{"formula": "C4H2N4S4", "sg": "C2/c", "case": "under 4.5 GPa pressure", "xc": "DD-RSH-CAM", "theoretical energy band gap [eV]": 5.23}
{"formula": "Sr3Al2O6 (tristrontium aluminate)", "sg": "I4/mmm", "case": "(100) in-plane biaxial strain of +2.4%", "xc": "r2SCAN meta-GGA", "c [Å]": 20.70, "density [g cm⁻³]": 4.707, "mean NN distance [Å]": 2.063, "d_min(Al–first shell) [Å]": 1.812, "longest center-to-vertex distance in the Al coordination polyhedron [Å]": 1.947, "strain along the (100) plane normal [%]": -2.340}